Simulation summary

## YB<sub>6</sub> (Pm-3m, No. 221), cell and coordinates from the r²SCAN meta-GGA
r2SCAN + spin-orbit coupling results
ρ₀ × λ, isotropic constant electron mean free path: 15.4 ×10⁻¹⁶ Ω m²